hexagonal MgPt2B in P6_222 | r²SCAN | imaginary part of the dielectric constant due to interband transitions at 0.5 eV 79 | imaginary part of the dielectric constant due to interband transitions at 0.75 eV 34 | imaginary part of the dielectric constant due to interband transitions at 1 eV 17 | imaginary part of the dielectric constant due to interband transitions at 1.25 eV 20 | imaginary part of the dielectric constant due to interband transitions at 1.5 eV 21 | imaginary part of the dielectric constant due to interband transitions at 2 eV 13